Calculated properties

We ran HSE06 on interstitial Ti ($\mathrm{Ti_{i}}$) in Ga$_{7}$AlAs$_{8}$ [F$\bar{4}$3m] (ordered phase of the alloy) (remark: a lower state may be missing; spin-orbit coupling matters here, and is left out; less sure for a partly filled d or f shell; this method missed its lab check) and found that its ε(2+/+) − E$_{v}$ is 0.61 eV and its E$_{c}$ − ε(2+/+) is 0.88 eV.

When one impact of a neutral 25 eV Kr atom on freestanding 1L h-BN (incident along the normal, on a line that passes 0.71 Å from B at the top and 0.73 Å from N at the top, slab at 0 K, at the moment of the greatest force on the projectile) is calculated with r2SCAN (remark: not checked against measurements; one trajectory, not a mean), the potential energy referenced to the undisturbed surface and a distant projectile is 9.05 eV.

We ran r2SCAN molecular dynamics on a PKA on the Te sublattice of antimony tritelluride (quintuple-layer tetradymite, 6 bonded Sb, 140 atoms at 0 K with the r2SCAN+rVV10 lattice, PKA direction roughly 3° from [10$\bar{1}$0], 36° from pointing at a bonded neighbour, its line passing 1.9 Å from the Sb atom 2.6 Å ahead, a single 10.9 eV recoil event) and found that its time at which the potential energy reaches its maximum is 185.7 fs, its distance of the primary knock-on atom (PKA) from its initial position when the potential energy is highest is 2.61 Å, its Sb–Sb distance of closest approach in the simulation cell is 3.56 Å, its Sb–Te distance of closest approach in the simulation cell is 2.33 Å and its Te–Te distance of closest approach in the simulation cell is 2.72 Å.

We ran r2SCAN+rVV10 on the band of the O-H stretch of hydrogen-bonded OH bonded to Si (the higher in wavenumber of 2 such; one mode per cell) at the reacting site after the step Ge-O-H* + Hf(NMe2)4 → Ge-O-Hf(NMe2)3* + HNMe2 (earlier: GeCl4 binds at O-H and loses Cl as HCl, then H2O replaces the grafted group's Cl with OH, releasing HCl (three times)) on α-cristobalite SiO$_{2}$(101) surface with 4.9 single silanol groups per nm² (slab model with a cell area of 1.6 nm²) (remark: such values missed their lab check in r2SCAN+rVV10; the product may have lower forms) and found that its ω$_{harm}$ is 3497 1/cm and its harmonic vibrational frequency upon H-to-D isotopic substitution is 2547 1/cm.

When a Si dopant on a Zn site ($\mathrm{Si_{Zn}}$) in Zn$_{4}$SeS$_{3}$ [P$\bar{4}$3m] (ordered phase of the alloy) is calculated with r2SCAN with HSE06 band edges, the ZPL for capture of a valence-band hole (initial charge state 0) is 2.00 eV, the relaxation energy E$_{rel}$ (hole capture, initial charge 0) is 0.78 eV, the average phonon energy ⟨ħω⟩ for hole trapping at a defect of charge 0 is 31 meV, the Huang–Rhys factor (lower bound) for hole capture in the 0 charge state is 25.0, the classical barrier for nonradiative hole capture in charge state 0 is 0.48 eV and the photoluminescence linewidth at 300 K for recombination of a valence-band hole with the defect in charge state 0 is 0.50 eV.

We ran r2SCAN ΔSCF on r2SCAN+rVV10 geometries on an F atom (in F2N; bonded to N; one of 2 alike) of reacted NF3 (split into F2N (on As) and F (on Ga and In)) on bare (110) face of In$_{0.5}$Ga$_{0.5}$As (adsorbate coverage of 0.69 per nm²) (remark: not checked against measurements; the alloy is an ordered stand-in; other products may be lower) and found that its initial-state contribution to the F 1s core-level shift relative to F bonded to N in gas-phase NF$_{3}$ is -1.60 eV.

When the gas-phase dissociative ionization e⁻ + LaCl2(NEtMe) → LaCl(NEtMe) + Cl⁺ + 2 e⁻ is calculated with CCSD(T)//ωB97X-D3(BJ) (remark: not checked against measurements), the 0 K thermochemical limit for the reaction is 18.27 eV.

We ran harmonic transition-state theory on optB88-vdW//rev-vdW-DF2 on the reaction HCOOH* → CHOH* + O* on Ru(0001) precovered with 3.1 Me-amd per nm² (1.59 nm² cell, Me-amd: N,N'-dimethylacetamidinate) (remark: the same calculation in rev-vdW-DF2 missed its lab check on clean surfaces' barriers; an adsorbed state may be short-lived) and found that its log10 of the site-normalized backward rate constant in s⁻¹ at unit coverages, 300 °C is 1.5.

We ran LDA on Sb-doped anatase TiO$_{2}$ (4 Sb on Ti sites and 1 Ti vacancy per 12 formula units) (most stable configuration found, fully relaxed cell, P1 symmetry, ideal anatase axes with a ≤ b) (remark: not checked against measurements) and found that its lattice constant a is 3.817 Å, its b-axis lattice constant is 3.832 Å, its unit-cell dimension c is 9.584 Å, its volume per f.u. is 35.04 Å³ and its max(abs(α − 90°), abs(β − 90°), abs(γ − 90°)) is 0.4 deg.

We ran transition-state theory on r2SCAN+rVV10 on the reaction NH2* → NH* + H* (ligand's decomposition on a metal; following NH3 → NH2* + H) on adsorbate-free Cu(111) (0.88 nm² simulation cell) (remark: not checked against measurements) and found that its log10 of k in 1/s for the activated step at a temperature of 100 °C is -3.8, its log10 of k in 1/s for the activated step at a temperature of 200 °C is -0.3, its log10 of k in 1/s for the activated step at a temperature of 300 °C is 2.1 and its log10 of k in 1/s for the activated step at a temperature of 400 °C is 3.7.

When an Si₂=S• centre in place of the Si₂=N• dangling bond near the interface of Si$_{3}$N$_{4}$ on the polar faces of GaN (a-Si$_{3}$N$_{4}$/GaN(0001) Ga-face, interface 1, 5.4 Å into the a-Si$_{3}$N$_{4}$) is calculated with HSE06 (remark: one site in one model; the glass itself may hold the carrier; this method missed its lab check), the Fermi level position above the GaN VBM where the stable charge state changes between +1 and 0 is 0.61 eV.

When Bi on Si's site next to a vacancy of Si in diamond cubic Si [Fd-3m] (charge 0, spin 1/2, about Cs symmetry, nucleus: Bi with 3 Si at 2.71 Å, part of the defect, 3.35 Å from the atom with the most spin) is calculated with HSE06 (remark: the ground state is unsure; may be spin-contaminated; the isotropic part lacks core polarization), the isotropic hyperfine constant a$_{iso}$ of bismuth-209 is 1854 MHz and the b for ²⁰⁹Bi (A∥ = a + 2b) is 67.5 MHz.